Computed values

Q: What does r2SCAN-D4//ωB97X-D3(BJ) give for the gas-phase dissociation MoCl2(OMe) → MoCl2 + OCH3 (remark: not checked against measurements)?
A: The bond cleavage energy at 0 K is 3.78 eV.

Task: estimate the ωB97M-V//ωB97X-D3(BJ) result for the gas-phase dissociation Ga(tBu)2 → Ga(tBu) + tBu (remark: not checked against measurements).
Answer: bond cleavage energy at 0 K 0.95 eV